* α-quartz SiO2 (P3221), C on Si's site next to Ge on Si's site, charge -1, spin 1/2, about C1 symmetry, nucleus: O with 1 Si at 1.60 Å and 1 Ge at 1.81 Å, 1.81 Å from the atom with the most spin: DFT-HSE06 (remark: this charge is never the stable one) principal component of A(¹⁷O) with the smallest absolute value -52.4 MHz, oxygen-17 hyperfine interaction tensor eigenvalue with the middle absolute value -52.6 MHz, ¹⁷O A-tensor eigenvalue of largest magnitude -70.5 MHz, core spin-polarisation contribution to A_iso(¹⁷O) 3.52 MHz